Calculated properties

α-GaN, complex of interstitial F and Ga-site B, charge 0, spin 1/2, about Cs symmetry, nucleus: Ga with 4 N at 1.92 to 1.95 Å, 1.92 Å from the atom with the most spin; DD-PBE0 on HSE06 geometries; ⁶⁹Ga quadrupolar coupling constant CQ: 26.0 MHz; net unpaired spin inside the atomic Voronoi polyhedron: 0.006 electrons
C2H6 on hydroxyl-covered β-Ga2O3(010), terminal OH density 5.8 nm⁻², bridging OH density 5.8 nm⁻², non-dissociative adsorption, θ = 0.73 nm⁻²; HSE06-D3//r2SCAN+rVV10 (remark: not checked against measurements); adsorption energy, negative when adsorption is favourable: -0.33 eV
the reaction Pt(MeCp)(CH2)(CH3)2* → Pt(MeCp)(CH3)2* + CH2* on Si-terminated PtSi(011) (axes b < a < c); rev-vdW-DF2 (remark: this method missed its lab check); reaction barrier measured from the adsorbed reactant: 0.61 eV
amorphous-phase In2O3, In atom (with a share of the trapped electrons; neighbours O at 2.06, 2.24, 2.24 and 2.38 Å; nearest metal In at 3.19 Å; 3.72 Å from the defect) at interstitial H (charge -1; as a hydroxyl; nearest metals In at 2.6 Å, In at 2.7 Å, In at 2.7 Å, In at 2.8 Å and In at 2.9 Å); LAK ΔSCF on r2SCAN geometries (remark: not checked against measurements; a learned potential made the glass; it may ionize in a larger cell; metals trap two of the electrons, and in HSE06 such forms are almost never as stable as charge +1; includes a lasting rearrangement of the glass; without the cell's charged background, about 0.2 eV higher per unit of positive charge); In 3d core-level binding energy shift relative to the In average in the defect-free film: -0.48 eV
gas-phase dissociative ionization e⁻ + Hf(OMe)4(py) → Hf(OMe)3(py) + OCH3⁺ (rearranged) + 2 e⁻, py: pyridine; PBE0-D3(BJ)//ωB97X-D3(BJ) (remark: not checked against measurements); thermochemical threshold at 0 K: 11.40 eV
OH-terminated amorphous SiO2 (4.1 OH nm⁻²), band of the symmetric N-C stretch of CH3 bonded to N (mixed with the Si-O stretch of OH bonded to Si; Si-N stretch of N bonded to two C and Si; the lower in wavenumber of 2 such; one mode per cell) at the reacting site after the step O-H* + SiMe2(NMe2)2 → O-SiMe(NMe2)2* + CH4, 1.5 nm² per periodic cell; r2SCAN+rVV10 (remark: not checked against measurements; one small patch, and a learned potential made the glass; the product may have lower forms); per-cell infrared absorption intensity for light polarized normal to the surface: 78 km/mol
one B atom on free-standing monolayer h-BN with a 21.8° tilt boundary of pentagons and heptagons, with B-B bonds, from-below landing site, relaxed defect with distinguishable upper and lower sides; RPBE-D3(0) on r2SCAN+rVV10 geometries (remark: bonds of the sheet break open); total magnetic moment μ_tot (spin contribution): 1 μB
silicon-rich amorphous SiN:H network in which H makes up 13% of the atoms (Si52N56H16 cell), one H2 molecule, min.-energy site, 1 cell, d(center–nearest atom) = 2.18 Å in pristine glass, min. contact d(H···H) = 2.05 Å; rev-vdW-DF2 on r2SCAN+rVV10 geometries (remark: not checked against measurements; the glass is a bond-switching model); ΔE_sol (free gas → dissolved state, negative if exothermic): -0.09 eV
C2SiTi3 (P63/mmc), Ta diffusing by the vacancy mechanism, initial configuration Ta on Si site plus V(Si), ground-state pair has Ta shifted to the Ti site; RPBE on r2SCAN geometries (remark: not checked against measurements; activation energies built on it missed their lab check); barrier to migration parallel to the (001) plane: 1.17 eV; highest saddle-point energy for solute jumps, relative to the most stable solute–vacancy pair: 1.17 eV
wurtzite AlN (P63mc), C on N's site next to Y on Al's site, charge 0, spin 1/2, about C3v symmetry; PBEsol on HSE06 geometries; N↑ − N↓ summed over all Al atoms: 0.05 electrons; N↑ − N↓ summed over all C atoms: 0.64 electrons; N↑ − N↓ summed over all N atoms: 0.21 electrons; N↑ − N↓ summed over all Y atoms: 0.10 electrons
amorphous indium-gallium oxide (2:1 In:Ga), O atom (neighbours Ga at 1.92 Å (which has 5 O), In at 2.04 Å (5 O), In at 2.13 Å (5 O)), undefected host, quenched structure no. 3, broadening width 1 eV, energies corrected to reproduce the experimental peak in ZnO; r2SCAN with half a core hole (remark: such values missed their lab check; a learned potential made the glass); location of the 5th of 5 maxima in the O K-edge absorption cross-section: 546.6 eV
Sc-Al compound ScAl (Pm-3m), Si diffusing by the vacancy mechanism, on the Al sublattice, in a pair with one Al vacancy; PBEsol on r2SCAN geometries (remark: not checked against measurements); vacancy–solute binding energy, positive for attraction: 0.29 eV